Computed values

We ran PBEsol on Mn2W in I4/mmm (remark: doubtful: it relaxed to a cell whose proportions differ from the given one's by over 8%) and found that its cell volume per atom is 12 Å³ per atom.

Experimentally, OsB2 (Pmmn) has a Young's modulus of 410 GPa. When hexagonal osmium diboride in P63/mmc is calculated with PBEsol, the average DOS within approximately ±0.2 eV of the Fermi level is 0.327 states/eV per atom, the G_H is 196.2 GPa, the E_Hill is 493.7 GPa, the elastic stiffness constant C11 is 487.6 GPa, the elastic stiffness constant C12 is 184.2 GPa and the elastic stiffness constant C13 is 239.0 GPa.

We ran PET-OMat-S (machine-learned potential) on monoclinic Cd2Hg2SSe2Te in C2 and found that its G_H is 13.87 GPa, its E_Hill is 37.43 GPa, its highest Gamma-point phonon wavenumber of the calculated cell is 242.4 cm-1, its ΔE_mix vs. I-42m Cd4SSe2Te and I-42m Hg4SSe2Te is 4.511 meV/atom, its Hill-averaged Poisson ratio is 0.350 and its longitudinal acoustic velocity (polycrystalline average) is 3.074 km/s.

When cubic Nb3AlC in Pm-3m is calculated with PET-OMat-S (machine-learned potential) (remark: without LO-TO splitting), the highest phonon wavenumber at q = 0 (without LO–TO splitting) is 650 cm-1.

When trigonal Nb2MoRu9 in P-3m1 is calculated with PBEsol, the wavenumber of the lowest-lying optical phonon at the Brillouin zone centre (negative if imaginary) is 104.0 cm-1.

When orthorhombic AgAuIn2Te4 in Fmm2 is calculated with r2SCAN, the directionally averaged hole effective mass (harmonic mean) is 0.579 mₑ, the highest Gamma-point phonon wavenumber of the calculated cell is 197.0 cm-1 and the ΔE_mix vs. I-42m AuInTe2 and I-42m AgInTe2 is -4.831 meV/atom.

We ran r2SCAN on ellisite (Tl3AsS3) in R3m (in the Tl3SbS3 lattice) and found that its calculated bandgap is 1.5 eV.

When TaNb3As2P2 in Cm (-3.6% biaxial strain in the (001) plane, other dimensions held) is calculated with MACE-MPA-0 (machine-learned potential), the E(ε) − E(0) is 73.81 meV/atom and the mean in-plane normal stress in the tension-positive convention is -22.66 GPa.

When orthorhombic Ba3Sn2O7 in Cmmm ((001) biaxial strain, ε = +2%) is calculated with r2SCAN, the a is 4.248 angstrom, the lattice constant c is 4.057 angstrom, the theoretical density is 6.471 g/cm^3, the mean nearest-neighbor separation is 2.254 angstrom, the min. Ba–1NN distance is 2.804 angstrom and the largest Ba–ligand distance in the first coordination shell is 2.961 angstrom.

We ran M11 on tetragonal CaGeP2 in I-42d and found that its calculated bandgap is 5.3 eV.

When tetragonal W2Mo2Si5Ge3 in I4mm is calculated with HISS, the cell volume per atom is 14 Å³ per atom.

We ran r2SCAN on orthorhombic NiPd5GeSi2 in Amm2 and found that its intrinsic resistivity at 300 K is 19 micro-ohm cm.